Simulation summary

compound; space group; method; result
HfNi3O5; Pmn21, #31; r²SCAN+U; average volume per atom 12.1 A^3/atom
As2CuO2Y3; P21/c, #14; r²SCAN+rVV10; average volume per atom 17.9 A^3/atom
Hg2Li4O3; P4/mmm, #123; r2SCAN; total magnetic moment per atom 0.00 μB per atom
Ba2C3; Cmce, #64; r2SCAN; "density ρ 4.45 g/cm^3; E_coh 5.52 eV per atom"
GeO4Ti; P21/c, #14; HSE06; calculated bandgap energy 3.22 eV
Cu2KNi2S3; P4mm, #99; r2SCAN; "shear modulus of elasticity 22 GPa; Young's modulus (Y) 58 GPa"
Cd2O5Sc2; C2/m, #12; r²SCAN+rVV10; formation energy from the elements -2.71 eV per atom
CuO; C2/c; r²SCANh; total magnetic moment per atom 0.00 μB per atom